| formula | system | theory | remark | result |
|---|---|---|---|---|
| amorphous InZnO_x (In/Zn = 5/1) | In atom (bonded to 4 O; 3.43 Å from the defect) at interstitial H (charge +1; as a hydroxyl; nearest metals In at 2.6 Å, In at 2.7 Å, In at 2.9 Å, In at 3.0 Å and In at 3.2 Å) | HSE06 on r2SCAN geometries | such values missed their lab check, which had only other elements; a learned potential made the glass | C_Q (e²qQ/h) of ¹¹⁵In -177 MHz |
| a-In–Ga–Zn–O with cation ratio In:Ga:Zn = 5:1:3 | O atom (neighbours Zn at 1.95 Å (which has 4 O), Zn at 1.96 Å (4 O), Zn at 2.04 Å (5 O), In at 2.32 Å (5 O); 3.3 Å from the defect) at an O vacancy (charge +1; the missing O was bonded to 2 In, 1 Ga and 1 Zn; nearest metals In at 2.1 Å, Zn at 2.3 Å, In at 2.6 Å, In at 3.2 Å and Ga at 3.2 Å) | DFT-r2SCAN | not checked against measurements; a learned potential made the glass; it may ionize in a larger cell; this form is never the stable one in HSE06 | oxygen-17 isotropic hyperfine coupling (HFC) -68.0 MHz; ¹⁷O hyperfine principal value (smallest in magnitude) -55.2 MHz; ¹⁷O hyperfine tensor eigenvalue of second-largest magnitude -55.4 MHz; principal ¹⁷O hyperfine coupling constant of largest magnitude -93.4 MHz |
| gas-phase dissociation Mo(cod)(CO)4 → Mo(CO)4 + cod | cod: 1,5-cyclooctadiene | ωB97M-V//ωB97X-D3(BJ) | not checked against measurements | bond strength (BDE, 0 K) 2.35 eV |
| TiN(111) with a complete O monolayer at the would-be N positions and 1/3 ML of H bound to O | Si atom (in C3H9Si; bonded to 3 C, and to O of the surface) of the adsorbed product of the step O-H* + SiMe3(NMe2) → O-SiMe3* + HNMe2, areal coverage of 1.08 per square nanometer | PBEsol ΔSCF on r2SCAN+rVV10 geometries | its lab check passed, but had no case like this; an idealized termination; the product may have lower forms; the hole is probably overscreened in this small cell | Si 2p3/2 binding energy (referenced to the Fermi level, calibrated to one measured line) 101.11 eV |